crystal & case & method & remark & result \\
\hline
Pd substituting for N in free-standing single-layer h-BN & - & HSE06 & a hybrid suits the metal reservoir poorly; a lower bound, as the guest's own compounds aren't counted; not checked against measurements & formation energy when neutral (B-rich, with Pd from fcc Pd) 4.17 eV; formation energy when neutral (N-rich, with Pd from fcc Pd) 6.84 eV \\
lone Re atom on a substrate-free pristine 1H-MoS$_{2}$ single layer & - & HSE06+rVV10 on r²SCAN+rVV10 geometries & the same calculation in r2SCAN+rVV10 missed its lab check; the top is a crossing of two electronic states; a second code binds it more weakly & energy relative to the free atom (at the transition state for passing through) -0.38 eV \\
ligand-exchange reaction Pt(acac)2(g) + Zn(C$_{2}$H$_{5}$)$_{2}$(g) → Pt(C$_{2}$H$_{5}$)(acac)(g) + Zn(C$_{2}$H$_{5}$)(acac)(g) & acac: acetylacetonate & ωB97X-D3(BJ) & a species has a lower, rearranged form & Pt-C distance (new bond in the first product) 2.01 Å; Pt-C Mayer bond order (new bond in the first product) 0.95; Hirshfeld charge on the Pt in the first product 0.25 e \\
amorphous In-Ga-Zn oxide (In:Ga:Zn = 1:1:4) & In atom (bonded to 5 O; 2.92 Å from the defect) at interstitial H (charge +1; as a hydroxyl; nearest metals Zn at 2.5 Å, In at 2.6 Å, Ga at 2.7 Å, In at 2.8 Å and Zn at 2.9 Å) & LAK on r²SCAN geometries & such values missed their lab check, which had only other elements; a learned potential made the glass & quadrupole coupling C_Q of ¹¹⁵In -200 MHz \\
free-standing Hf$_{0.5}$Zr$_{0.5}$O$_{2}$ slab (parent phase: polar orthorhombic Pca21, orientation: (101), cation layers: 8) & polar along c, Hf and Zr ordered in alternate layers, positive face with 4 adsorbed H$_{2}$O minus 1 H⁺, negative face with 4 adsorbed H$_{2}$O plus 1 H⁺, all per 37 Å² & LDA on r²SCAN+rVV10 geometries & not checked against measurements & surface energy (mean of both faces, relative to the crystal and free H2O at 0 K) -1.05 J/m2; energy relative to the bulk monoclinic (P21/c) phase and free H2O at 0 K -258.8 meV per cation; energy of the crystal that it was cut from relative to the bulk monoclinic (P21/c) phase 43.3 meV per cation; energy change from the bare film (per cell, taking up H2O, negative if favorable) -14.279 eV \\
*CHCO → *CHC + *O over Pt(111) & - & RPBE//rev-vdW-DF2 & - & activation barrier from the adsorbed reactant 3.20 eV \\
isolated neutral Si–Fe atom pair & lowest-energy state found, with respect to the isolated atoms & scalar-relativistic MP2 & not checked against measurements & interaction energy (1.1 Å apart) 30.92 eV; interaction energy (2 Å apart) -1.136 eV \\
In-Ga-Zn oxide (amorphous, 4:2:3 metal atomic ratio) & O atom (bonded to 2 In and 2 Zn at 2.05 to 2.37 Å), defect-free quenched configuration #1 & r²SCAN with semicore states & such values missed their lab check; a learned potential made the glass & quadrupole coupling C_Q of ¹⁷O 1.98 MHz \\
bare Cu(111) & surface Cu atom (bonded to 9 Cu, and to N of the adsorbate; 0.1 Å above the adsorbate-free surface's top heavy atom; one of 3 alike) beside intact adsorbed NO, coverage 1.14 per nm² & r²SCAN ΔSCF on r²SCAN+rVV10 geometries & - & core-level Cu 2p3/2 binding energy (from the Fermi level, calibrated to one measured line) 932.80 eV; core-level Cu 2p3/2 binding-energy shift (relative to the substrate's own line) -0.01 eV; initial-state part of the Cu 2p3/2 shift (relative to the substrate's own line) 0.17 eV; final-state (screening) part of the Cu 2p3/2 shift (relative to the substrate's own line) -0.18 eV \\
diamond (C) & divacancy, charge 0, spin 1, about C2 symmetry, nucleus: C with 4 C at 1.54 to 1.56 Å, 4.4 Å from the atom with the most spin, mean of 2 alike & DD-PBE0 on HSE06 geometries & the ground state is unsure; may be spin-contaminated & isotropic ¹³C hyperfine coupling a -5.99 MHz; axial ¹³C hyperfine coupling b (A∥ = a + 2b) -1.10 MHz; net spin on the atom (in its Voronoi cell) -0.018 electrons \\
breakdown of CCHCCHO already adsorbed on molybdenum (321) into CCHO* and CHC* & - & RPBE//rev-vdW-DF2 & - & activation barrier from the adsorbed reactant 0.72 eV \\
hexafluorobutadiene adsorbed on amorphous InGaZnO4 with 6.9 OH per nm² & molecularly adsorbed at 0.86 per nm² & r²SCAN+rVV10 & not checked against measurements; electrons probably enter the slab's conduction band, so it's sensitive to the cell and method; a lower structure may have been missed; one small patch, and a learned potential made the glass; the surface is metastable, as it has a lower form; a bond of the surface opens & adsorption energy (negative if bound) -1.84 eV \\